Calculated properties

Compound, Space group, System, Theory, Computed band gap [eV]
cubic VRu3, Pm-3m, lattice parameters set to VCo3 values, DFT-LDA, 0.0
monoclinic In2Hf2O7, C2/m, lattice parameters set to Ga2Hf2O7 values, GW (G0W0 from HSE06), 3.5